Computed values

compound; symmetry; case; theory; remark; result
2H-WSe2; P63/mmc; Sn on W's site, with the pure elements as reservoirs; rev-vdW-DF2 with HSE06 band edges; not checked against measurements; "energy of defect formation with the Fermi level at the gap centre 3.90 eV; preferred defect charge q with the electron chemical potential at mid-gap -1 e"
gas-phase reaction GaF3(py) → GaF3 + pyridine; -; py: pyridine; a collision-limit estimate on ωB97M-V//PBE0-D3(BJ); not checked against measurements; "log10 of the upper limit to the high-pressure-limit rate constant (s⁻¹) at 200 °C -0.6; log10 of the upper limit to the high-pressure-limit rate constant (s⁻¹) at 300 °C 2.6; log10 of the upper limit to the high-pressure-limit rate constant (s⁻¹) at 400 °C 4.9"
perovskite cell of 4 SrTiO3 units with 1 of its titanium atoms replaced by zirconium; -; (001) film at 0% biaxial strain, space group P1, pseudocubic axes a ≤ b; PBEsol; "not checked against measurements; for one orientation of the dopants; the cell is polar, so this may be a frozen ferroelectric's response; omits the quantum motion that keeps real SrTiO3 non-polar; includes local shifts around the defects"; ionic polarisation using formal charges 16.6 μC cm⁻²
amorphous phase of In-Ga-Zn-O with 3:2:1 cation stoichiometry; -; "Ga atom (neighbours O at 1.82, 1.82 and 1.87 Å; nearest metal In at 3.20 Å; 1.78 Å from the defect) with the most spin in its sphere at an O vacancy (charge +1; the missing O was bonded to 1 In and 2 Ga; nearest metals Ga at 1.8 Å, Ga at 2.1 Å, In at 2.6 Å, Ga at 3.3 Å and Zn at 3.6 Å)"; HSE06 on r²SCAN geometries; "a learned potential made the glass; it may ionize in a larger cell; this form is never the stable one in HSE06"; "s-projected atomic spin population (PAW sphere) 0.088 electrons; spin-up minus spin-down p occupancy of the atom's PAW sphere 0.096 electrons; d spin density integrated over the atom's PAW sphere 0.008 electrons"